{"compound": "C on Si's site with added F near the interface of nitrided SiO2 on the polar faces of 4H-SiC", "system": "5.8 Å into the 4H-SiC from interface 1, the Si face, (0001), of 4H-SiC against nitrided SiO2", "method": "HISS", "remark": "one site in one model; the same calculation in HSE06 missed its lab check", "transition level above valence band of 4H-SiC (+1/-1) [eV]": 2.16}